compound & theory & remark & result \\
\hline
P63/mmc AgAlO2(10-10) on Fm-3m NiO(100) & r²SCAN+rVV10 with HSE06 band edges & - & valence offset (film less substrate) -1.14 eV; conduction offset (film less substrate) -2.90 eV \\
PtTeS on MoO3 & r²SCAN+rVV10 with HSE06 band edges & unreliable, as it has next to no gap & electron barrier from the lower sheet into the upper 0.849 eV \\
4H-SiC–amorphous Hf$_{0.1}$Ti$_{0.9}$O$_2$ interface & r²SCAN with hybrid band edges & a learned potential made the glass & hole barrier 1.93 eV \\
CaIn$_2$P$_2$(0001)/BaS$_3$(101) interface & r²SCAN+rVV10 & - & work of separation 1.06 J/m²; shortest distance across 2.52 Å; interface dipole 1.40 eV \\